Calculated properties

The (100) surface of TiSe2 (Fd-3m) was studied in r²SCAN, where its ΔE_ads of undissociated H₂ at the r²SCAN level equals -0.11 eV.
Within r²SCAN, the (101) Fe₅Ni₂ZnSb₁₆ surface (P2/m, no. 10) is found to have a surface energy γ of 0.79 J/m^2.
PbS3 (P21/m) was studied in r2SCAN+rVV10, where its formation energy per atom equals -0.25 eV per atom.
rhombohedral Sb₂Se₃ (R3̄m, no. 166) was studied in HSE06, where its calculated band gap Eg equals 0.32 eV. Experimentally, Sb2Se3 (orthorhombic, Pnma) has a band gap of 1.2 eV.
Within r2SCAN+rVV10, ZrIn (P4/mmm, no. 123) is found to have a formation energy per atom of -0.45 eV per atom.
ZrAs2 (Pnma) was studied in HSE06, where its calculated band gap Eg equals 0.00 eV.
Within PBEsol, the (112̄0) CaCd₄Te₅ surface (P3m1, no. 156) is found to have an ionization energy of 5.23 eV.
the (112) Co₃Be₅ surface (Cmmm, no. 65) (spin-unpolarized) was studied in r²SCAN, where its surface energy γ equals 3.12 J/m^2.
TlHoTe₂ (R3̄m, no. 166) was studied in derived from a search for surface states (r2SCAN+rVV10) (remark: a narrow gap among heavy atoms, without spin-orbit coupling; 4f levels left out), where its bulk bandgap retention at the surface with a semilocal functional equals 100 %.
Hf5CuSb3 (P63/mcm) was studied in r²SCAN, where its magnetic moment per atom equals 0.00 μB/atom.
Ho₂AlSi₂ (Immm, no. 71) was studied in r²SCAN, where its crystallographic density Dx equals 6.90 g/cm3, its decomposition energy ΔEd (compound minus competing phases) equals -7 meV/atom and its density of states at the Fermi level equals 0.44 per eV per atom.
Within r²SCAN, ScIr₆Si₄ (P6̄m2, no. 187) is found to have a cell volume per atom of 14.4 A^3/atom.